{"formula": "the gas-phase dissociation MoO2H(iPr-amd) → MoO2(iPr-amd) + H", "case": "iPr-amd: N,N'-diisopropylacetamidinato", "xc": "B2GP-PLYP-D3(BJ)//ωB97X-D3(BJ)", "remark": "not checked against measurements", "bond dissociation energy at 0 K [eV]": 2.50}
{"formula": "SnCl3(NH3) + Cl channel of gas-phase SnCl4(NH3) dissociation", "xc": "CCSD(T)//ωB97X-D3(BJ)", "remark": "not checked against measurements", "bond dissociation energy at 0 K [eV]": 3.44}